Computed values

Sr3MgSe2S2 in P4mm, 2 + 2 superlattice; HSE06; calculated band gap 3.04 eV
HfZrTa2Ge2 in I4mm; PET-MAD-S 1.6 (machine-learned potential); volume 18.4 Å³/atom